Relaxed structures from a DFT study of Ni(EtCp)2 adsorbed on Ni/Si-terminated NiSi(111) precovered with 2.6 N(CH3)2 per nm²

They can include metastable forms and reference structures, such as a clean host or a free molecule. Learned potentials proposed many of the starting structures, and made any amorphous part.

A slab (C22H42N4Ni57Si64), relaxed in rev-vdW-DF2 with the first 68 atoms held:
189
Lattice="12.7812 0 0 -2.3901 12.0786 0 0 0 30" pbc="T T F"
Si 12.391 1.375 6
Si 5.402 4.395 6
Si 11.195 7.415 6
Si 4.207 10.434 6
Ni 7.761 0.351 6.214
Ni 0.773 3.371 6.214
Ni 6.566 6.391 6.214
Ni -0.422 9.41 6.214
Si 2.795 2.331 6.349
Si 8.588 5.351 6.349
Si 1.6 8.37 6.349
Si 7.393 11.39 6.349
Si 8.068 2.721 6.425
Si 1.08 5.741 6.425
Si 6.873 8.76 6.425
Si -0.115 11.78 6.425
Ni 10.09 1.681 6.56
Ni 3.102 4.701 6.56
Ni 8.895 7.721 6.56
Ni 1.907 10.74 6.56
Si 5.46 0.657 6.774
Si 11.253 3.677 6.774
Si 4.265 6.697 6.774
Si 10.058 9.716 6.774
Ni 4.741 2.824 7.511
Ni 10.534 5.844 7.511
Ni 3.546 8.863 7.511
Ni 9.339 11.883 7.511
Ni 1.213 1.257 7.78
Ni 7.007 4.277 7.78
Ni 0.018 7.296 7.78
Ni 5.811 10.316 7.78
Si 7.483 0.404 8.517
Si 0.494 3.424 8.517
Si 6.288 6.443 8.517
Si -0.701 9.463 8.517
Ni 8.646 2.4 8.731
Ni 1.658 5.42 8.731
Ni 7.451 8.439 8.731
Ni 0.463 11.459 8.731
Si 10.668 1.36 8.866
Si 3.16 1.75 8.942
Si 3.68 4.379 8.866
Si 8.953 4.77 8.942
Si 9.473 7.399 8.866
Si 1.965 7.789 8.942
Si 2.485 10.419 8.866
Si 7.758 10.809 8.942
Ni 5.182 0.71 9.077
Ni 10.975 3.73 9.077
Ni 3.987 6.749 9.077
Ni 9.78 9.769 9.077
Si 6.345 2.706 9.291
Si -0.643 5.725 9.291
Si 5.15 8.745 9.291
Si -1.838 11.765 9.291
Ni -0.167 1.853 10.028
Ni 5.627 4.873 10.028
Ni -1.362 7.892 10.028
Ni 4.432 10.912 10.028
Ni 9.087 0.286 10.296
Ni 2.099 3.305 10.296
Ni 7.892 6.325 10.296
Ni 0.903 9.345 10.296
Si 8.368 2.453 11.033
Si 1.38 5.472 11.033
Si 7.173 8.492 11.033
Si 0.185 11.512 11.033
Ni 9.53 4.451 11.245
Ni 3.732 1.45 11.257
Ni 2.536 7.479 11.263
Ni 8.319 10.51 11.266
Si 5.742 0.38 11.4
Si 4.553 6.394 11.436
Si 10.34 9.431 11.415
Si 11.016 0.808 11.457
Si 11.554 3.387 11.456
Si 4.057 3.784 11.492
Ni -0.939 5.742 11.542
Si 9.827 6.828 11.466
Si 2.85 9.838 11.453
Ni 6.091 2.735 11.583
Ni 4.867 8.761 11.578
Ni -2.131 11.8 11.575
Si 7.235 4.748 11.737
Si 1.442 1.722 11.764
Si 0.245 7.745 11.75
Si 6.028 10.778 11.755
Ni 7.652 0.907 12.621
Ni 6.487 6.941 12.598
Ni -0.495 9.944 12.562
Ni 0.664 3.896 12.73
Ni 2.949 5.329 12.845
Ni 1.713 11.358 12.825
Ni 9.946 2.358 12.882
Ni 8.729 8.385 12.852
Ni 11.47 0.396 13.642
Si 3.421 1.375 13.627
Si 9.18 4.421 13.61
Si 2.15 7.387 13.638
Ni 4.636 3.398 13.708
Ni 10.312 6.507 13.67
Ni 3.289 9.453 13.662
Si 7.945 10.421 13.652
Si -0.483 5.494 13.841
Ni 1.057 1.568 13.923
Ni 6.841 4.705 13.884
Ni -0.162 7.719 13.914
Ni 5.608 10.625 13.915
Si -1.756 11.397 13.943
Si 3.654 11.782 13.868
Si 4.87 5.817 14.009
Si 5.222 8.356 13.972
Si 10.681 8.887 13.958
Si 6.753 2.44 14.132
Si 9.264 0.565 14.267
Si 11.796 2.675 14.274
Si 2.377 3.577 14.296
Si 8.092 6.649 14.322
Si 1.079 9.668 14.315
H 1.105 5.611 15.927
C 7.483 2.054 15.97
N 11.59 2.914 16.006
N 2.268 3.853 16.019
H 10.175 4.484 15.991
N 7.931 6.953 16.042
N 0.842 9.972 16.017
H 1.463 11.98 16.003
C 8.708 1.107 16.066
H 9.2 8.644 16.147
H 7.73 3.071 16.311
H 0.167 1.349 16.424
H 9.604 1.632 16.432
H 6.573 5.369 16.374
H 0.331 7.964 16.418
H 7.11 10.471 16.375
H 3.316 2.101 16.524
C 1.827 5.112 16.589
C 10.831 3.945 16.688
C 0.937 11.269 16.655
C 6.447 1.38 16.822
H 2.676 5.81 16.753
C 8.891 7.782 16.758
H 5.42 1.745 16.862
C 7.289 5.994 16.93
C 0.337 8.947 16.916
H -0.065 11.688 16.885
C 8.248 0.002 16.996
C 12.343 2.101 16.952
C 3.065 3.08 16.953
H 9.803 7.219 17.047
C 6.815 0.017 17.07
H 4.01 3.6 17.215
H 11.493 4.697 17.166
H -0.703 9.163 17.237
C 6.712 10.887 17.323
H 3.768 11.259 17.306
H 8.029 5.321 17.414
H 5.222 9.303 17.415
H 10.2 3.502 17.484
H 11.655 1.569 17.641
H 0.242 2.722 17.565
H 1.339 4.939 17.567
H 1.494 11.19 17.608
H 6.736 6.52 17.731
H 8.43 8.173 17.68
H 0.97 8.882 17.822
H 2.501 2.911 17.888
H 7.601 11.219 17.89
C 5.966 9.783 18.071
H 6.655 9.001 18.417
Ni 7.455 1.101 18.52
H 5.441 10.184 18.952
H 4.097 1.11 19.193
H 7.754 3.808 19.344
H 5.067 3.446 19.452
H 9.876 2.132 19.596
C 7.732 2.786 19.719
C 8.842 1.911 19.85
C 4.04 1.664 20.142
C 6.547 2.091 20.169
H 3.058 2.155 20.198
C 5.171 2.687 20.246
C 8.349 0.665 20.375
C 6.952 0.798 20.611
H 6.561 11.861 20.581
H 6.299 0.022 21.005
H 4.088 0.931 20.96
H 5.076 3.237 21.2

A slab (C22H42N4Ni57Si64), relaxed in rev-vdW-DF2 with the first 68 atoms held:
189
Lattice="12.7812 0 0 -2.3901 12.0786 0 0 0 30" pbc="T T F"
Si 12.391 1.375 6
Si 5.402 4.395 6
Si 11.195 7.415 6
Si 4.207 10.434 6
Ni 7.761 0.351 6.214
Ni 0.773 3.371 6.214
Ni 6.566 6.391 6.214
Ni -0.422 9.41 6.214
Si 2.795 2.331 6.349
Si 8.588 5.351 6.349
Si 1.6 8.37 6.349
Si 7.393 11.39 6.349
Si 8.068 2.721 6.425
Si 1.08 5.741 6.425
Si 6.873 8.76 6.425
Si -0.115 11.78 6.425
Ni 10.09 1.681 6.56
Ni 3.102 4.701 6.56
Ni 8.895 7.721 6.56
Ni 1.907 10.74 6.56
Si 5.46 0.657 6.774
Si 11.253 3.677 6.774
Si 4.265 6.697 6.774
Si 10.058 9.716 6.774
Ni 4.741 2.824 7.511
Ni 10.534 5.844 7.511
Ni 3.546 8.863 7.511
Ni 9.339 11.883 7.511
Ni 1.213 1.257 7.78
Ni 7.007 4.277 7.78
Ni 0.018 7.296 7.78
Ni 5.811 10.316 7.78
Si 7.483 0.404 8.517
Si 0.494 3.424 8.517
Si 6.288 6.443 8.517
Si -0.701 9.463 8.517
Ni 8.646 2.4 8.731
Ni 1.658 5.42 8.731
Ni 7.451 8.439 8.731
Ni 0.463 11.459 8.731
Si 10.668 1.36 8.866
Si 3.16 1.75 8.942
Si 3.68 4.379 8.866
Si 8.953 4.77 8.942
Si 9.473 7.399 8.866
Si 1.965 7.789 8.942
Si 2.485 10.419 8.866
Si 7.758 10.809 8.942
Ni 5.182 0.71 9.077
Ni 10.975 3.73 9.077
Ni 3.987 6.749 9.077
Ni 9.78 9.769 9.077
Si 6.345 2.706 9.291
Si -0.643 5.725 9.291
Si 5.15 8.745 9.291
Si -1.838 11.765 9.291
Ni -0.167 1.853 10.028
Ni 5.627 4.873 10.028
Ni -1.362 7.892 10.028
Ni 4.432 10.912 10.028
Ni 9.087 0.286 10.296
Ni 2.099 3.305 10.296
Ni 7.892 6.325 10.296
Ni 0.903 9.345 10.296
Si 8.368 2.453 11.033
Si 1.38 5.472 11.033
Si 7.173 8.492 11.033
Si 0.185 11.512 11.033
Ni 9.529 4.45 11.245
Ni 3.73 1.452 11.258
Ni 2.534 7.479 11.266
Ni 8.325 10.508 11.266
Si 5.74 0.384 11.397
Si 4.552 6.392 11.437
Si 10.355 9.432 11.423
Si 2.851 9.84 11.432
Si 11.014 0.809 11.458
Si 11.551 3.382 11.46
Si 4.055 3.785 11.491
Ni -0.94 5.735 11.541
Si 9.831 6.827 11.467
Ni 6.09 2.735 11.583
Ni 4.872 8.759 11.573
Ni -2.132 11.8 11.573
Si 7.237 4.746 11.734
Si 1.445 1.723 11.764
Si 0.231 7.754 11.764
Si 6.032 10.777 11.752
Ni 7.647 0.902 12.622
Ni 6.492 6.937 12.588
Ni -0.489 9.96 12.61
Ni 0.662 3.898 12.73
Ni 1.719 11.363 12.817
Ni 9.936 2.354 12.887
Ni 2.951 5.325 12.851
Ni 8.73 8.382 12.85
Ni 11.451 0.399 13.647
Si 3.428 1.371 13.638
Si 9.177 4.421 13.61
Si 2.142 7.375 13.625
Ni 3.315 9.428 13.614
Ni 4.635 3.402 13.706
Ni 10.311 6.502 13.674
Si 7.944 10.418 13.65
Si -0.474 5.504 13.842
Ni 1.047 1.575 13.918
Ni 6.843 4.715 13.881
Ni -0.158 7.724 13.937
Ni 5.61 10.614 13.912
Si -1.783 11.408 13.922
Si 3.654 11.758 13.867
Si 4.872 5.82 14.019
Si 5.245 8.344 13.967
Si 10.675 8.876 13.966
Si 6.762 2.457 14.109
Si 9.246 0.56 14.28
Si 11.786 2.676 14.275
Si 2.376 3.565 14.297
Si 8.088 6.653 14.322
Si 1.151 9.654 14.298
H 1.216 5.651 15.932
C 7.454 2.064 15.954
N 11.567 2.909 16.007
N 2.254 3.814 16.024
H 10.196 4.519 15.981
N 7.91 6.97 16.037
N 1.052 9.868 16.028
H 0.032 11.711 15.986
C 8.654 1.089 16.077
H 9.095 8.72 16.119
H 7.714 3.075 16.301
H 0.113 1.321 16.432
H 6.634 5.321 16.379
H 2.24 8.171 16.433
H 6.947 10.419 16.374
H 9.549 1.593 16.477
H 3.221 2.007 16.516
C 1.863 5.081 16.613
C 10.815 3.947 16.686
C 0.292 10.909 16.692
C 6.378 1.413 16.773
H 5.359 1.799 16.779
H 2.75 5.709 16.848
C 8.808 7.867 16.75
C 7.305 5.995 16.934
C 6.704 0.039 17.022
C 12.296 2.08 16.957
C 2.997 2.989 16.959
C 1.585 8.881 16.957
C 5.749 12.069 16.988
H 9.736 7.356 17.082
H -0.648 10.519 17.135
H 11.483 4.671 17.197
H 3.624 11.3 17.232
H 3.954 3.468 17.253
C 6.566 10.853 17.322
H 8.072 5.375 17.446
H 5.025 9.32 17.43
H 10.149 3.507 17.454
H 0.776 8.312 17.456
H 0.889 11.349 17.513
H 11.591 1.556 17.636
H 0.194 2.688 17.582
H 1.311 4.913 17.557
H 8.303 8.266 17.646
H 6.708 6.506 17.713
H 2.181 9.382 17.744
H 2.408 2.823 17.879
H 7.467 11.161 17.884
C 5.79 9.776 18.079
H 6.455 8.969 18.418
Ni 7.328 1.103 18.496
H 4.04 0.815 19.01
H 5.287 10.195 18.963
H 7.274 3.804 19.37
H 9.614 2.436 19.559
H 4.701 3.18 19.625
C 7.4 2.783 19.726
C 8.624 2.069 19.822
C 3.897 1.208 20.027
H 2.858 1.559 20.12
C 6.33 1.931 20.193
C 8.313 0.756 20.316
C 4.889 2.336 20.311
H 6.641 12.035 20.486
C 6.913 0.694 20.587
H 4.029 0.371 20.729
H 3.992 11.907 20.977
H 4.711 2.73 21.328

A slab (C22H42N4Ni57Si64), relaxed in rev-vdW-DF2 with the first 68 atoms held:
189
Lattice="12.7812 0 0 -2.3901 12.0786 0 0 0 30" pbc="T T F"
Si 12.391 1.375 6
Si 5.402 4.395 6
Si 11.195 7.415 6
Si 4.207 10.434 6
Ni 7.761 0.351 6.214
Ni 0.773 3.371 6.214
Ni 6.566 6.391 6.214
Ni -0.422 9.41 6.214
Si 2.795 2.331 6.349
Si 8.588 5.351 6.349
Si 1.6 8.37 6.349
Si 7.393 11.39 6.349
Si 8.068 2.721 6.425
Si 1.08 5.741 6.425
Si 6.873 8.76 6.425
Si -0.115 11.78 6.425
Ni 10.09 1.681 6.56
Ni 3.102 4.701 6.56
Ni 8.895 7.721 6.56
Ni 1.907 10.74 6.56
Si 5.46 0.657 6.774
Si 11.253 3.677 6.774
Si 4.265 6.697 6.774
Si 10.058 9.716 6.774
Ni 4.741 2.824 7.511
Ni 10.534 5.844 7.511
Ni 3.546 8.863 7.511
Ni 9.339 11.883 7.511
Ni 1.213 1.257 7.78
Ni 7.007 4.277 7.78
Ni 0.018 7.296 7.78
Ni 5.811 10.316 7.78
Si 7.483 0.404 8.517
Si 0.494 3.424 8.517
Si 6.288 6.443 8.517
Si -0.701 9.463 8.517
Ni 8.646 2.4 8.731
Ni 1.658 5.42 8.731
Ni 7.451 8.439 8.731
Ni 0.463 11.459 8.731
Si 10.668 1.36 8.866
Si 3.16 1.75 8.942
Si 3.68 4.379 8.866
Si 8.953 4.77 8.942
Si 9.473 7.399 8.866
Si 1.965 7.789 8.942
Si 2.485 10.419 8.866
Si 7.758 10.809 8.942
Ni 5.182 0.71 9.077
Ni 10.975 3.73 9.077
Ni 3.987 6.749 9.077
Ni 9.78 9.769 9.077
Si 6.345 2.706 9.291
Si -0.643 5.725 9.291
Si 5.15 8.745 9.291
Si -1.838 11.765 9.291
Ni -0.167 1.853 10.028
Ni 5.627 4.873 10.028
Ni -1.362 7.892 10.028
Ni 4.432 10.912 10.028
Ni 9.087 0.286 10.296
Ni 2.099 3.305 10.296
Ni 7.892 6.325 10.296
Ni 0.903 9.345 10.296
Si 8.368 2.453 11.033
Si 1.38 5.472 11.033
Si 7.173 8.492 11.033
Si 0.185 11.512 11.033
Ni 9.53 4.449 11.245
Ni 3.731 1.452 11.257
Ni 2.534 7.48 11.267
Ni 8.326 10.507 11.264
Si 5.74 0.384 11.398
Si 4.551 6.392 11.437
Si 10.355 9.431 11.423
Si 2.851 9.84 11.433
Si 11.014 0.808 11.458
Si 11.551 3.381 11.461
Si 4.055 3.785 11.492
Ni -0.94 5.735 11.542
Si 9.831 6.826 11.468
Ni 6.09 2.735 11.584
Ni 4.871 8.759 11.573
Ni -2.132 11.8 11.573
Si 7.237 4.745 11.733
Si 6.032 10.776 11.75
Si 1.445 1.723 11.764
Si 0.231 7.753 11.764
Ni 7.648 0.902 12.621
Ni 6.492 6.935 12.585
Ni -0.49 9.96 12.607
Ni 0.662 3.897 12.73
Ni 1.719 11.363 12.818
Ni 9.935 2.352 12.889
Ni 2.951 5.325 12.852
Ni 8.731 8.38 12.85
Ni 11.452 0.396 13.646
Si 3.428 1.373 13.635
Si 9.178 4.421 13.61
Si 2.141 7.375 13.627
Ni 3.313 9.428 13.617
Si 7.946 10.416 13.646
Ni 4.637 3.401 13.708
Ni 10.31 6.502 13.676
Si -0.476 5.503 13.843
Ni 1.046 1.574 13.918
Ni 6.843 4.713 13.881
Ni -0.159 7.723 13.936
Ni 5.61 10.608 13.907
Si -1.781 11.406 13.926
Si 3.655 11.759 13.867
Si 4.873 5.819 14.021
Si 5.239 8.338 13.966
Si 10.675 8.877 13.968
Si 6.769 2.456 14.113
Si 9.246 0.553 14.278
Si 11.784 2.672 14.276
Si 2.376 3.566 14.297
Si 8.086 6.653 14.321
Si 1.146 9.655 14.298
H 1.181 5.634 15.934
C 7.472 2.068 15.958
N 11.563 2.901 16.008
N 2.25 3.814 16.024
H 10.174 4.494 15.985
N 7.9 6.971 16.035
N 1.048 9.881 16.027
H 0.126 11.773 15.961
C 8.649 1.065 16.077
H 9.052 8.744 16.112
H 7.759 3.076 16.294
H 6.853 10.369 16.329
H 0.128 1.327 16.43
H 6.662 5.294 16.378
H 2.132 8.12 16.447
H 9.551 1.544 16.493
H 3.253 2.027 16.513
C 1.838 5.073 16.613
C 10.8 3.929 16.689
C 8.774 7.891 16.748
C 0.367 10.98 16.682
C 6.387 1.448 16.787
H 5.382 1.869 16.807
H 2.715 5.716 16.848
C 7.315 5.985 16.934
C 6.67 0.062 17.016
C 12.3 2.077 16.956
C 3.001 2.999 16.96
C 1.523 8.874 16.964
C 5.712 12.046 16.973
H 9.708 7.401 17.094
H 11.46 4.66 17.201
H -0.576 10.652 17.166
H 3.567 11.342 17.222
H 3.943 3.498 17.269
C 6.489 10.798 17.286
H 4.892 9.323 17.367
H 10.139 3.479 17.457
H 8.095 5.385 17.45
H 0.682 8.358 17.469
H 1.014 11.412 17.472
H 11.601 1.542 17.632
H 0.191 2.691 17.585
H 1.29 4.896 17.558
H 8.253 8.29 17.636
H 6.704 6.484 17.709
H 2.149 9.345 17.746
H 2.406 2.813 17.873
H 7.401 11.066 17.851
C 5.679 9.733 18.022
H 6.315 8.894 18.335
Ni 7.338 1.085 18.498
H 5.197 10.148 18.921
H 4.039 0.893 19.073
H 7.431 3.774 19.401
H 9.692 2.28 19.575
H 4.81 3.248 19.603
C 7.501 2.744 19.745
C 8.684 1.964 19.834
C 3.922 1.328 20.077
H 2.901 1.726 20.165
C 6.385 1.944 20.2
C 8.303 0.664 20.316
C 4.966 2.42 20.315
H 6.586 11.904 20.477
C 6.902 0.674 20.584
H 4.023 0.511 20.806
H 3.934 11.912 20.962
H 4.814 2.854 21.32

A slab (C22H42N4Ni57Si64, net moment 1.9 μB), relaxed in rev-vdW-DF2 with the first 68 atoms held:
189
Lattice="12.7812 0 0 -2.3901 12.0786 0 0 0 30" pbc="T T F"
Si 12.391 1.375 6
Si 5.402 4.395 6
Si 11.195 7.415 6
Si 4.207 10.434 6
Ni 7.761 0.351 6.214
Ni 0.773 3.371 6.214
Ni 6.566 6.391 6.214
Ni -0.422 9.41 6.214
Si 2.795 2.331 6.349
Si 8.588 5.351 6.349
Si 1.6 8.37 6.349
Si 7.393 11.39 6.349
Si 8.068 2.721 6.425
Si 1.08 5.741 6.425
Si 6.873 8.76 6.425
Si -0.115 11.78 6.425
Ni 10.09 1.681 6.56
Ni 3.102 4.701 6.56
Ni 8.895 7.721 6.56
Ni 1.907 10.74 6.56
Si 5.46 0.657 6.774
Si 11.253 3.677 6.774
Si 4.265 6.697 6.774
Si 10.058 9.716 6.774
Ni 4.741 2.824 7.511
Ni 10.534 5.844 7.511
Ni 3.546 8.863 7.511
Ni 9.339 11.883 7.511
Ni 1.213 1.257 7.78
Ni 7.007 4.277 7.78
Ni 0.018 7.296 7.78
Ni 5.811 10.316 7.78
Si 7.483 0.404 8.517
Si 0.494 3.424 8.517
Si 6.288 6.443 8.517
Si -0.701 9.463 8.517
Ni 8.646 2.4 8.731
Ni 1.658 5.42 8.731
Ni 7.451 8.439 8.731
Ni 0.463 11.459 8.731
Si 10.668 1.36 8.866
Si 3.16 1.75 8.942
Si 3.68 4.379 8.866
Si 8.953 4.77 8.942
Si 9.473 7.399 8.866
Si 1.965 7.789 8.942
Si 2.485 10.419 8.866
Si 7.758 10.809 8.942
Ni 5.182 0.71 9.077
Ni 10.975 3.73 9.077
Ni 3.987 6.749 9.077
Ni 9.78 9.769 9.077
Si 6.345 2.706 9.291
Si -0.643 5.725 9.291
Si 5.15 8.745 9.291
Si -1.838 11.765 9.291
Ni -0.167 1.853 10.028
Ni 5.627 4.873 10.028
Ni -1.362 7.892 10.028
Ni 4.432 10.912 10.028
Ni 9.087 0.286 10.296
Ni 2.099 3.305 10.296
Ni 7.892 6.325 10.296
Ni 0.903 9.345 10.296
Si 8.368 2.453 11.033
Si 1.38 5.472 11.033
Si 7.173 8.492 11.033
Si 0.185 11.512 11.033
Ni 2.527 7.481 11.25
Ni 3.721 1.443 11.255
Ni 9.519 4.459 11.252
Ni 8.323 10.5 11.253
Si 5.742 0.368 11.425
Si 11.54 3.386 11.43
Si 4.548 6.408 11.425
Si 10.342 9.426 11.428
Si 11.025 0.787 11.477
Si 4.035 3.807 11.473
Si 9.828 6.826 11.474
Si 2.84 9.846 11.476
Ni 6.054 2.738 11.577
Ni -0.934 5.758 11.577
Ni 4.859 8.778 11.577
Ni -2.129 11.796 11.579
Si 1.434 1.716 11.763
Si 7.232 4.732 11.752
Si 0.24 7.755 11.758
Si 6.037 10.771 11.755
Ni 7.692 0.88 12.573
Ni 0.701 3.909 12.583
Ni 6.493 6.922 12.575
Ni -0.496 9.945 12.584
Ni 2.939 5.365 12.847
Ni 9.929 2.341 12.856
Ni 8.728 8.377 12.852
Ni 1.741 11.4 12.852
Si 3.366 1.388 13.635
Si 9.165 4.404 13.632
Si 2.173 7.432 13.626
Si 7.975 10.449 13.63
Ni 11.492 0.45 13.698
Ni 4.501 3.462 13.686
Ni 10.292 6.486 13.691
Ni 3.305 9.506 13.695
Ni 1.04 1.608 13.937
Si 6.426 2.328 13.947
Ni 6.825 4.607 13.916
Si -0.559 5.364 13.949
Ni -0.16 7.647 13.929
Ni 5.639 10.653 13.923
Si 11.884 2.822 13.999
Si 4.893 5.834 13.989
Si 5.231 8.371 13.95
Si 10.679 8.858 13.987
Si -1.747 11.404 13.957
Si 3.702 11.87 13.977
Si 9.262 0.6 14.304
Si 2.278 3.638 14.303
Si 8.059 6.623 14.295
Si 1.077 9.667 14.317
H 2.537 6.025 15.908
H 8.326 8.96 15.93
N 9.015 0.898 16.002
H 9.691 2.896 15.981
N 2.069 3.971 16
N 7.792 6.926 15.992
N 0.832 9.994 16.007
H 1.628 11.948 15.967
H 1.668 1.948 16.435
H 7.23 4.932 16.397
H 0.071 8.063 16.395
H 5.986 10.997 16.365
C 2.337 5.24 16.649
C 9.303 2.145 16.684
C 8.204 8.144 16.657
C 1.249 11.208 16.686
C 7.526 5.849 16.931
C 0.305 8.999 16.927
C 6.126 11.95 16.901
C 1.812 2.909 16.953
H 8.387 2.559 17.154
H 9.166 8.014 17.193
H 0.399 11.658 17.231
H 7.534 0.156 17.333
H 12.306 0.856 17.284
H 3.215 5.167 17.322
H 1.467 5.558 17.256
H 7.437 8.453 17.395
H -0.624 9.36 17.409
H 2.054 10.996 17.419
H 10.057 1.996 17.483
H 0.896 3.118 17.542
H 8.421 5.62 17.549
H 6.7 6.125 17.614
H 2.659 2.8 17.662
H 1.042 8.773 17.725
H 8.847 10.507 17.697
H 6.835 11.784 17.732
C 12.621 0.148 18.048
C 9.666 10.938 18.267
C 0.881 0.332 19.007
H 1.498 1.22 19.126
H 10.588 8.201 19.175
H 6.933 9.88 19.439
C 10.354 10.309 19.356
H 8.981 0.762 19.701
H 9.032 8.698 19.821
C -1.431 11.232 19.807
C 10.112 8.92 19.87
H 5.456 10.72 19.955
Ni 11.8 0.071 20.055
H 10.733 2.773 20.087
C 6.232 10.009 20.277
C 9.778 0.773 20.44
H 5.74 9.044 20.464
C 10.7 1.841 20.647
H -0.743 11.074 20.634
C 10.635 8.664 21.283
H -1.054 8.781 21.333
C 7.697 11.796 21.355
C 6.959 10.501 21.53
H 10.397 7.641 21.606
C 11.584 1.46 21.699
H 7.667 9.731 21.879
H 10.189 9.364 22.004
C 11.209 0.155 22.132
H -0.368 2.048 22.083
H 6.226 10.621 22.349
H 9.307 11.655 22.914
